Calculated properties

r²SCAN+rVV10 predicts that a 2D slab of Ge3SSeTe in P3m1 (2-layer slab) (remark: doubtful) has an E_vac − EF of 5.9 eV. vdW-DF-cx predicts that a (101) slab of dinickel boride (Ni2B) in I4/mcm (4.8 Å slab) has an E_vac − EF of 5.1 eV. vdW-DF predicts that a (110) slab of CsCl-type CoTi (10.5 Å slab) has an E_vac − EF of 3.7 eV. DFT (LDA) predicts that the (001) surface of fcc La in Fm-3m (12.8 Å film) has an E_vac − EF of 3.0 eV. Experimentally, La (phase not stated) has a work function of 3.3 eV (thermionic).